DFT results

Crystal	Symmetry	Method	Result
TiTaGeC	P-6m2, No. 187	r²SCAN	mean Bader charge on titanium atoms 1.53 e; mean Bader charge on tantalum atoms 1.45 e; mean Bader charge on germanium atoms -0.97 e; mean Bader charge on carbon atoms -2.01 e
Ag2SnTeSe2	Cmc21	r²SCAN+rVV10	B0 47 GPa
NiPt3	Imm2	r²SCAN	elastic constant C44 40.3 GPa; elastic constant C55 114 GPa; elastic constant C66 36.9 GPa
EuReN3	C2/c, No. 15	r²SCAN	separation of the two highest valence bands in the VBM spin channel 0.00 eV